{"formula": "Ca2SiO4", "sg": "C2/c", "case": "(001) surface, 5.9 Å film", "xc": "HISS", "remark": "doubtful: it includes the strain energy of another functional's geometry", "surface formation energy [J/m²]": 0.7}